Computed values

[PBEsol] TaWN2 in Pmm2, -0.5% biaxial strain in the (010) plane: density of states N(E) averaged over approximately EF ± 0.2 eV = 0.384 states/eV per atom, mean magnitude of the group velocity on the Fermi surface = 5.164 10⁵ m/s, strain energy = 1.404 meV atom⁻¹, ⟨σ∥⟩ (tension positive) = -4.266 GPa
[r2SCAN] MgTiInC in P-6m2: density of states N(E) averaged over approximately EF ± 0.2 eV = 0.293 states/eV per atom